* WCrO<sub>6</sub> (Imma): PET-OMat-S (machine-learned potential) (remark: doubtful: it relaxed to a cell whose proportions differ from the given one's by over 8%) atomic volume 16 Å^3/atom
* M'-YTaO<sub>4</sub> (P2/c), Hf-on-Ta substitution (Hf<sub>Ta</sub>), 1/4 substitution: LDA total magnetic moment per cell 0.934 μB, largest atomic spin magnetic moment 0.176 μB